First-principles data

Crystal	Space group	Case	Theory	z − z(unrelaxed terrace) [angstrom]	Shortest In-Ir interatomic distance [angstrom]
Ir	Fm-3m	solute In on the (111) surface, unreconstructed, with the B step (close-packed, with a triangular microfacet), on the vicinal (332) surface with terraces 12.5 Å wide, one In per 8.1 Å of step, with In in place of a top-layer Ir atom in the terrace's middle	PBEsol	0.52	2.81